Q: What does DFT (PBEsol) give for wurtzite-structure MgO with 8 of its Mg atoms replaced by Zn, 16 formula units per cell (single SQS, relaxed to zero stress) (remark: not checked against measurements; the wurtzite cell's phonons weren't tested)?
A: The energy relative to the rock-salt phase is 5.6 meV per formula unit.